Task: estimate the HSE06 result for As4S4 (tetraarsenic tetrasulfide) in C2/c.
Answer: computed band gap E_g 2.37 eV
Experimentally, As4S4 (realgar, P21/c) has a band gap of 2.5 eV.

Q: What does GW (G₀W₀@r2SCAN) give for BiTaF8 in P21/m?
A: The computed band gap E_g is 8.26 eV.

Q: What does HSE06 give for Li2FeSiO4 in Pmn21?
A: The computed band gap E_g is 3.72 eV.

Task: estimate the HSE06 result for K8As2O in P-1.
Answer: computed band gap E_g 0.18 eV

Task: estimate the GW (G₀W₀@r2SCAN) result for RbTl(SO4)2 in R32.
Answer: computed band gap E_g 5.00 eV

Task: estimate the r2SCAN result for SrRuSi in P4/nmm.
Answer: computed band gap E_g 0.00 eV

Q: What does HSE06 give for K2CeReO6 in P4mm?
A: The computed band gap E_g is 1.32 eV.

Task: estimate the HSE06 result for Ag3GeF8 in C222.
Answer: computed band gap E_g 0.00 eV